First-principles data

formula  symmetry  case  functional  remark  result  measured
orthorhombic perovskite CaMnO3  -  -  LDA  not the ground state  largest local spin magnetic moment μ_spin 2.539 μB  ordered moment = 2.6 μB (perovskite, for Mn, neutron diffraction)
Cd2NF  R-3m  (11-20) surface, 5.2 Å film  PBEsol  -  surface formation energy 1.1 J/m2  -
AuIn2  -  (111) film, about 11 Å thick  PBEsol  -  average DOS within approximately ±0.2 eV of the Fermi level 0.435 states/eV per atom  -
C1 N1 Ti1 Zr1  P4/mmm, No. 123  (110) surface, 4.5 Å film  LDA  doubtful: it includes the strain energy of another functional's geometry  surface formation energy 1.8 J/m2  -
corundum-type In2O3  -  (10-11) surface, 9.2 Å film  PBEsol  doubtful: it includes the strain energy of another functional's geometry  surface formation energy 1.5 J/m2  -
Fe2 Ni1  -  slab model of the (10-10) surface, about 10 Å thick ({211} on the underlying cubic axes)  LDA  -  vacuum work function 4.6 eV  -
β-Sn3N4  P6_3/m, No. 176  -  HSE06@PBE  -  theoretical VBM–CBM gap 1.3 eV  Sn3N4 (γ, spinel, Fd-3m): band gap = 1.55 eV
Sn1 Ta3  Pm-3n, No. 223  -  PBEsol  -  formation energy -0.1 eV/atom  -
Nb1 Si2  P3_112, No. 151  vanadium at the Nb position, 1 in 9  PET-OMat-S (machine-learned potential)  -  substitution energy 0.4 eV  -
InAlSb2  R3m  (11-20) surface, 4.5 Å film  PBE  -  electron affinity χ 3.8 eV  -
Co1 Ru1 Si2  P2_1, No. 4  (100) surface, 9.2 Å film  r2SCAN  -  average DOS within approximately ±0.2 eV of the Fermi level 0.424 states/eV per atom; spin polarization near EF 5.13 %; largest local spin magnetic moment μ_spin 0.678 μB  -
Al1 N3 Sc1 Y1  P3m1, No. 156  -  PBEsol  -  min. optical phonon freq. at Γ (imag. as negative) 146.6 1/cm  -